DFT results

At the DFT (r2SCAN) level, an O atom (bonded to 3 In; 3.67 Å from the defect) at interstitial H (charge +1; as a hydroxyl; nearest metals In at 2.3 Å, Ga at 2.4 Å, In at 2.5 Å, Ga at 2.6 Å and Ga at 2.9 Å) in amorphous InGaZnO4 (remark: such values missed their lab check; a learned potential made the glass) shows a ¹⁷O quadrupole coupling C_Q (eQV_zz/h) of 4.89 MHz and an asymmetry parameter of the nuclear quadrupole interaction of 0.66.